Computed values

| Formula | Case | Method | Remark | Result |
|---|---|---|---|---|
| indium gallium oxide (amorphous, 1 In per 5 Ga) | O atom (bonded to 3 Ga; 2.91 Å from the defect) at an O vacancy (charge +2; the missing O was bonded to 1 In and 2 Ga; nearest metals Ga at 2.4 Å, Ga at 2.6 Å, In at 2.6 Å, In at 3.0 Å and Ga at 3.1 Å) | DFT (r2SCAN) | such values missed their lab check; a learned potential made the glass; includes a lasting rearrangement of the glass | quadrupole coupling C_Q of ¹⁷O 6.17 MHz; field-gradient asymmetry η 0.15 |
| gallium zinc oxide (amorphous, 2 Ga per 1 Zn) | O atom (bonded to 2 Ga and 1 Zn; 3.74 Å from the defect) at interstitial H (charge -1; as a hydroxyl; nearest metals Ga at 2.4 Å, Ga at 2.4 Å, Ga at 2.6 Å, Ga at 2.9 Å and Ga at 3.0 Å) | HSE06 on r2SCAN geometries | such values missed their lab check; a learned potential made the glass; metals trap two of the electrons; includes a lasting rearrangement of the glass | quadrupole coupling C_Q of ¹⁷O 5.87 MHz |
| amorphous In-Ga-Zn oxide (In:Ga:Zn = 1:4:1) | O atom (bonded to 1 In and 2 Ga at 1.83 to 2.18 Å), defect-free, quenched sample 6 | DFT (r2SCAN) | such values missed their lab check; a learned potential made the glass | quadrupole coupling C_Q of ¹⁷O -4.84 MHz; field-gradient asymmetry η 0.58 |
| gallium zinc oxide (amorphous, 5 Ga per 1 Zn) | O atom (bonded to 3 Ga at 1.88 to 1.92 Å), defect-free, melt-quenched sample 6 | DFT (r2SCAN) | such values missed their lab check; a learned potential made the glass | quadrupole coupling C_Q of ¹⁷O 6.51 MHz; field-gradient asymmetry η 0.22 |
| InGaZnO₄ (amorphous) | O atom (bonded to 2 In and 1 Ga; 2.96 Å from the defect) at an O vacancy with one H 3.5 Å away (charge -1; as H on metal; the missing O was bonded to 3 In and 1 Zn; the metals nearest to the vacant site are Zn at 1.5 Å, Zn at 1.7 Å, Zn at 1.8 Å, Zn at 2.4 Å and Zn at 3.2 Å) | LAK on r2SCAN geometries | such values missed their lab check; a learned potential made the glass; metals trap two of the electrons, and in HSE06 such forms are almost never as stable as charge +1; includes a lasting rearrangement of the glass | quadrupole coupling C_Q of ¹⁷O 2.96 MHz |
| amorphous indium gallium zinc oxide with an atomic ratio of In:Ga:Zn = 1:2:1 | O atom (bonded to 1 In and 2 Ga at 1.86 to 2.25 Å), defect-free, melt-quenched sample 7 | DFT (r2SCAN) | such values missed their lab check; a learned potential made the glass | quadrupole coupling C_Q of ¹⁷O 5.66 MHz; field-gradient asymmetry η 0.51 |
| amorphous In-Ga oxide (In:Ga = 2:1) | O atom (bonded to 3 In and 1 Ga; to 2 In and 1 Ga without the defect; 3.33 Å from the defect) at an O vacancy holding one H (charge -1; as H on metal; the missing O was bonded to 3 In and 1 Ga; nearest metals In at 1.9 Å, Ga at 2.1 Å, In at 2.1 Å, In at 2.6 Å and In at 3.3 Å) | DFT (r2SCAN) | such values missed their lab check; a learned potential made the glass; the structure isn't a minimum in HSE06; it may ionize in a larger cell; metals trap two of the electrons, and in HSE06 such forms are almost never as stable as charge +1 | quadrupole coupling C_Q of ¹⁷O 3.61 MHz; field-gradient asymmetry η 0.59 |
| indium zinc oxide (amorphous, 1 In per 5 Zn) | O atom (bonded to 4 Zn at 1.95 to 2.08 Å), defect-free, melt-quenched sample 3 | HSE06 on r2SCAN geometries | such values missed their lab check; a learned potential made the glass | quadrupole coupling C_Q of ¹⁷O 2.65 MHz |
| amorphous In-Ga-Zn oxide (In:Ga:Zn = 1:3:2) | O atom (bonded to 1 In and 2 Ga at 1.79 to 2.22 Å), defect-free, quenched sample 8 | HSE06 on r2SCAN geometries | such values missed their lab check; a learned potential made the glass | quadrupole coupling C_Q of ¹⁷O 5.60 MHz |
| indium zinc oxide (amorphous, 1 In per 3 Zn) | O atom (bonded to 1 In and 3 Zn; 2.22 Å from the defect) at an O vacancy with one H 2.4 Å away (charge -1; as H on metal; the missing O was bonded to 1 In and 3 Zn; the metals nearest to the vacant site are In at 1.7 Å, Zn at 1.8 Å, Zn at 2.0 Å, Zn at 2.3 Å and In at 3.3 Å) | LAK on r2SCAN geometries | such values missed their lab check; a learned potential made the glass; it may ionize in a larger cell; metals trap two of the electrons, and in HSE06 such forms are almost never as stable as charge +1 | quadrupole coupling C_Q of ¹⁷O -1.60 MHz |
| amorphous indium gallium zinc oxide with an atomic ratio of In:Ga:Zn = 1:1:4 | O atom (bonded to 1 In and 3 Zn; 3.74 Å from the defect) at interstitial H (charge -1; as a hydroxyl; nearest metals Zn at 2.3 Å, Zn at 2.5 Å, Zn at 2.5 Å, Zn at 2.6 Å and Zn at 2.9 Å) | LAK on r2SCAN geometries | such values missed their lab check; a learned potential made the glass; metals trap two of the electrons, and in HSE06 such forms are almost never as stable as charge +1; includes a lasting rearrangement of the glass | quadrupole coupling C_Q of ¹⁷O -1.81 MHz |
| indium gallium oxide (amorphous, 1 In per 1 Ga) | O atom (bonded to 2 In and 1 Ga at 1.84 to 2.14 Å), defect-free, melt-quenched sample 7 | HSE06 on r2SCAN geometries | such values missed their lab check; a learned potential made the glass | quadrupole coupling C_Q of ¹⁷O 5.60 MHz |